Computed values

Cu (Fm-3m, #225), complex of an interstitial O atom and a substitutional P_Cu defect, 108-site supercell, 3.24 Å apart, sharing 3 host neighbours, O beside 6 Cu by r2SCAN -> distance of the phosphorus atom from its nominal lattice position 0.19 Å